Calculated properties

formula; space group; method; remark; result
Rb4AuBrCl2; I4/mmm; r2SCAN with spin–orbit coupling; -; band gap Eg including spin-orbit coupling (r2SCAN) 3.83 eV
MnTaSe4; C2/m; HSE06 hybrid DFT; -; theoretical bandgap energy 0.0 eV
Y6BiAs3Se2; C2/m; r2SCAN+rVV10; -; "elastic constant C44 80.8 GPa; elastic constant C55 44.4 GPa; elastic constant C66 39.4 GPa; elastic constant C15 20.1 GPa; elastic constant C25 -10.0 GPa; elastic constant C35 -7.8 GPa"
C7H14Cl2N4O2Zn; No. 2; r2SCAN+rVV10; -; "shortest N–H distance 1.01 Å; shortest C–H distance 1.08 Å; shortest C–N distance 1.30 Å; shortest C–O distance 1.35 Å; shortest Zn–N distance 1.98 Å; shortest Zn–Cl distance 2.21 Å"
Cr3Pt12V; No. 123; r2SCAN meta-GGA; -; "unscreened plasma frequency 4.40 eV; vF,rms 3.02 ×10⁵ m/s; bulk resistivity × electron mean free path 8.88 ×10⁻¹⁶ Ω m²; minimum plasma frequency 3.83 eV; plasma frequency along the direction where it is highest 4.65 eV; resistivity × MFP along the best axis 7.87 ×10⁻¹⁶ Ω m²"
CDyRu2Si; No. 63; r2SCAN meta-GGA; -; "5d-projected local density of states at the Fermi level per eV per dysprosium atom 0.40; 4d-projected local density of states at the Fermi level per eV per ruthenium atom 0.68; 3p-projected local density of states at the Fermi level per eV per silicon atom 0.17; 2p-projected local density of states at the Fermi level per eV per carbon atom 0.14"
Mn(SO4)2·2H2O; No. 2; r2SCAN+U+rVV10 shifted to the HSE06 gap; -; "principal refractive index at 589 nm (45° from a) 1.77; principal refractive index at 589 nm (axis inclined 54° to c) 2.03; principal refractive index at 589 nm (axis inclined 36° to c) 2.13"
F10Hf2Sr; No. 15; r2SCAN meta-GGA; -; "shear modulus of elasticity 20.9 GPa; E-modulus 54.0 GPa; Poisson ratio (ν) 0.29; density 5.55 g/cm3; bulk modulus under hydrostatic loading 42.8 GPa; universal anisotropy factor AU 2.7"
AgAl2Au2Ca; No. 164; r2SCAN meta-GGA; -; "reflectance dip wavelength 400 nm; R_min at the reflectivity dip 49 %"
ZrRh4Pt7; P-1; r2SCAN meta-GGA; -; "unscreened plasma frequency 4.10 eV; vF,rms 2.81 ×10⁵ m/s; bulk resistivity × electron mean free path 9.33 ×10⁻¹⁶ Ω m²; minimum plasma frequency 3.27 eV; plasma frequency along the direction where it is highest 5.02 eV; resistivity × MFP along the best axis 6.77 ×10⁻¹⁶ Ω m²"
AmBe2F8K2; No. 166; r2SCAN meta-GGA; -; "Am spin moment magnitude (with SOC) 6.27 Bohr magnetons; total spin mag. moment incl. SO coupling 6.87 μB per formula unit"
Ge2NdPt2; No. 129; r2SCAN meta-GGA; 4f levels left out; theoretical fundamental gap including spin–orbit effects 0.00 eV
SmPS4; I41/acd; r2SCAN meta-GGA; -; "effective mass of holes in the a–b plane 2.5 m₀; mh* along c 1.3 m₀"
AgInSr; No. 62; r2SCAN meta-GGA; -; "4d-projected local density of states at the Fermi level per eV per strontium atom 0.36; 4d-projected local density of states at the Fermi level per eV per silver atom 0.038; 5s-projected local density of states at the Fermi level per eV per indium atom 0.040; 5p-projected local density of states at the Fermi level per eV per indium atom 0.59"
AgPt2Y4; No. 166; r2SCAN meta-GGA; -; "reflectivity (450 nm) 33 %; reflectivity (550 nm) 41 %; reflectivity (633 nm) 60 %; reflectivity (650 nm) 62 %"
Mg2RhCu3; R-3m; r2SCAN meta-GGA; -; "EFG tensor eigenvalue Vzz for Cu -7.42 ×10²¹ V/m²; electric field gradient asymmetry η at the copper nucleus 0.20; magnitude of the Cu quadrupole coupling constant 39.4 MHz; maximum copper nuclear quadrupole resonance (NQR) frequency 19.9 MHz"